A substitutional Be impurity (BeRu) in ruthenium (site fraction 1/36) was studied in vdW-DF-cx (remark: doubtful: it includes the strain energy of another functional's geometry), where its substitution energy equals 0.61 eV. Sb substituting for Te (SbTe) (site 1 of 4) in ordered InTe0.5Se0.375S0.125 (P3m1, #156) (site fraction 1/12) was studied in MACE-MPA-0+D3(BJ) (machine-learned potential), where its substitution energy equals 0.96 eV. Zr substituting for Hf (ZrHf) in HfN2Ta (P-3m1, #164) (site fraction 1/9) was studied in PET-OMAD-S (machine-learned potential), where its substitution energy equals -0.09 eV. Tl substituting for Ga (TlGa) in AlGaLaPd (R3m, #160) (site fraction 1/8) was studied in r2SCAN+SOC (remark: doubtful: it includes the strain energy of another functional's geometry), where its substitution energy equals 0.82 eV. I substituting for S (IS) (4-fold site) in Chevrel-phase Mo3S4 (site fraction 1/16) was studied in GGA-PBEsol (remark: doubtful: the cell isn't fully relaxed), where its substitution energy equals 0.95 eV. Ge substituting for Sn (GeSn) in Pb5S5SeSn (P3m1, #156) (site fraction 1/4) was studied in r2SCAN+rVV10 (remark: doubtful: it includes the strain energy of another functional's geometry), where its substitution energy equals 0.61 eV. Mn substituting for Fe (MnFe) in cubic BaFeO3 (site fraction 1/7) was studied in GGA-PBEsol, where its substitution energy equals -1.09 eV. Ge substituting for C (GeC) (next to 3 Cr and 3 Ti) in C2Cr3Si2Ti (P3m1, #156) (site fraction 1/8) was studied in MACE-MPA-0 (machine-learned potential), where its substitution energy equals 3.30 eV. Within HSE06, Bi substituting for Al in wurtzite AlN (P63mc) (1 in 36) (remark: doubtful: it includes the strain energy of another functional's geometry) is found to have a substitution energy of 7.85 eV. Te substituting for Se (TeSe) in CoHf6Se2 (P31m, #157) (site fraction 1/6) was studied in SevenNet-0 (machine-learned potential), where its substitution energy equals 0.56 eV. Cs substituting for Ba (CsBa) in Ba2GaIrN (P4/mmm, #123) (site fraction 1/12) was studied in GGA-PBEsol, where its substitution energy equals 1.78 eV. Pd substituting for Co (PdCo) in CoIr7 (Fm-3m, #225) (site fraction 1/4) was studied in MACE-MPA-0 (machine-learned potential), where its substitution energy equals 0.38 eV. Ti substituting for Fe (15-fold site) in Fe5Si3 (P63/mcm) (1 in 20) was studied in r2SCAN+rVV10, where its substitution energy equals -1.24 eV. Within HSE06, Mo substituting for W (Mo_W) (next to 6 Si, 2 Ti and 4 W) in Si8Ti3V3W2 (Pmm2, #25) (site fraction 1/4) is found to have a substitution energy of -0.42 eV. Within r2SCAN-L, Ta substituting for Hf in HfRu3C (Pm-3m) (1 in 8) (remark: doubtful: it includes the strain energy of another functional's geometry) is found to have a substitution energy of 1.16 eV. As substituting for Se (site 4 of 6) in Cd5HgSe6 (Cm) (1 in 18) was studied in r²SCAN, where its substitution energy equals 2.21 eV. Br substituting for Ag (BrAg) in silver tricyanomethanide (Ima2, #46) (site fraction 1/4) was studied in rVV10, where its substitution energy equals 0.94 eV. Ga substituting for Pt (GaPt) in AgPt2Zr (I4/mmm, #139) (site fraction 1/16) was studied in GGA-PBEsol, where its substitution energy equals 1.05 eV. Within r2SCAN+SOC, Zn substituting for Au (ZnAu) (next to 5 Au and 6 Cu) in Au6Cu5 (Immm, #71) (site fraction 1/18) (remark: doubtful: it includes the strain energy of another functional's geometry) is found to have a substitution energy of -0.18 eV. Within vdW-DF2, Sb substituting for Si (SbSi) (next to 4 Hf and 4 Si) in hafnium disilicide (C2/c, #15) (site fraction 1/20) (remark: doubtful: it includes the strain energy of another functional's geometry) is found to have a substitution energy of 1.23 eV. As substituting for Te (AsTe) (site 1 of 2) in ordered AgGaS0.5Te1.5 (C2, #5) (site fraction 1/12) was studied in optPBE-vdW (remark: doubtful: it includes the strain energy of another functional's geometry), where its substitution energy equals 0.91 eV. Within MACE-MPA-0+D3(BJ) (machine-learned potential), As substituting for S in α-YSF (P4/nmm) (1 in 8) is found to have a substitution energy of 3.09 eV. Within r²SCAN, Sb substituting for Bi (SbBi) in BiIn2Pt9 (P4/mmm, #123) (site fraction 1/4) is found to have a substitution energy of -0.67 eV. Sb substituting for Al in Pt3Al (I4/mcm) (1 in 8) was studied in LDA (remark: doubtful: it includes the strain energy of another functional's geometry), where its substitution energy equals 2.01 eV.